Computed values

A Sb-for-P substitution in cubic InP (F-43m) (electrically neutral) was studied in PBEsol, where its d(Sb–In) for the 4 closest In atoms equals 2.75 Å and its k_stretch(Sb–In) for the 4 nearest In atoms equals 6.1 eV/Å².